DFT results

At the SevenNet-l3i5 (machine-learned potential) level, ordered Cd0.25Zn0.75O [I-42m] shows an elastic stiffness c44 of 51.16 GPa, a Voigt-Reuss-Hill Poisson ratio ν_VRH of 0.383, a speed of sound (longitudinal, polycrystalline) of 5.356 km/s, a polycrystalline transverse sound velocity of 2.332 km/s and a Debye temperature Θ_D from the average sound velocity of 329.9 K.
According to r2SCAN-L, ZrAgAl [Cmcm] has a density of states N(E) averaged over approximately E_F ± 0.2 eV of 0.467 states/eV per atom.
According to r2SCAN+D3(BJ)-ATM, the (100) surface of Rh4Pt5 [I4/mmm] (8.2 Å film) has a surface energy per unit area of 2.64 J m-2.
According to AM05, Te substituting for Se (next to 2 Sc and 4 Y) in YScSe2 [P4/mmm] (1 in 16) has a density of states N(E) averaged over approximately E_F ± 0.4 eV of 0.629 states/eV per atom.